When substitutional Ca on the Zr site in monoclinic ZrO2 (charge -1, spin 1/2, about C1 symmetry, nucleus: Zr with 7 O at 2.05 to 2.24 Å, 2.22 Å from the atom with the most spin) is calculated with r2SCAN on HSE06 geometries (remark: this charge is never the stable one), the quadrupole interaction constant eQV_zz/h for zirconium-91 is -28.0 MHz and the Voronoi spin population of the atom is -0.014 electrons.